hexagonal gallium nitride, Mn–Li complex (Mn_Ga–Li_Ga), charge -2, spin 2, about Cs symmetry, nucleus: Ga with 4 N at 1.91 to 1.95 Å, 3.22 Å from the atom with the most spin by r2SCAN on HSE06 geometries => quadrupole coupling eQVzz/h of ⁶⁹Ga -7.55 MHz, net spin on the atom (in its Voronoi cell) 0.010 electrons
diamond cubic Si (Fd-3m), Pt on Si's site next to interstitial O, net spin 1 μB at charge +1 and 0 μB at charge 0 by r²SCAN (remark: one charge would lose its carrier to a band; such values missed their lab check) => relaxation energy (charge +1, from the geometry of charge 0) 0.07 eV, Huang Rhys factor (charge +1, from the geometry of charge 0) 4.3, effective phonon energy (charge +1, along the +1/0 configuration coordinate) 17 meV, relaxation energy (charge 0, from the geometry of charge +1) 0.10 eV, Huang Rhys factor (charge 0, from the geometry of charge +1) 5.0, effective phonon energy (charge 0, along the +1/0 configuration coordinate) 19 meV